## Si(100)-(2×1), with one H on each dimer atom, band of the symmetric N-C stretch of CH3 bonded to N (mixed with the rock of CH3 bonded to N; one mode per cell) at the reacting site after the step Si-H* + Mo(NtBu)2(NMe2)2 → Si-Mo(NtBu)2(NMe2)* + HNMe2, 1.2 nm² cell
rev-vdW-DF2 results
remark: not checked against measurements; the product may have lower forms
surface-normal component of the infrared intensity per cell: 3.5 km/mol

## Ru(0001) with no preadsorbed species, band of the C-H stretch of CH bonded to two C and Ru (4 modes per cell) at the reacting site before the step C5H5* → C5H4* + H* (earlier: Cp is adsorbed alone), 1.0 nm² supercell
r2SCAN+rVV10 results
remark: not checked against measurements
surface-normal component of the infrared intensity per cell: 0.2 km/mol